| compound | case | method | remark | result |
|---|---|---|---|---|
| hydroxylated monoclinic HfO2(-111), with 2.3 terminal OH and 2.3 bridging OH per nm² | surface Hf atom (bonded to 6 O and H; 1.7 Å below the adsorbate-free surface's top heavy atom) beside intact adsorbed Hf(NEt2)4, coverage 0.57 per nm² | r2SCAN ΔSCF on r2SCAN+rVV10 geometries | its lab check passed, but had no case like this; its calibration, in a metal, may not carry over; at best metastable, as a reacted form is lower; less sure, as electrons probably drifted into a level that the hole pulls down; less sure for a transition metal in a compound | BE(Hf 4f7/2) relative to E_vac of the surface prior to adsorption (single-line experimental calibration) 21.35 eV |
| SiO2 on Si0.75Ge0.25(110) strained to Si | Si dangling bond (backed by three Si, a centre of the Pb family) near the interface, 0.7 Å into the Si0.75Ge0.25 from interface 2, total charge 0, reaction: Si-H → H in one of that atom's back bonds | r²SCAN | one path at one site in one model; the same calculation in HSE06 missed its lab check | ΔE‡ (forward) 1.92 eV |